DFT results

SrLaMoTcO₆ (space group Pc, No. 7) / r2SCAN+U with independent particles and r2SCAN+U's gap, at long wavelengths / long-wavelength birefringence in the independent-particle approximation: 0.022 / index of refraction n(λ → ∞) at the independent-particle level: 2.51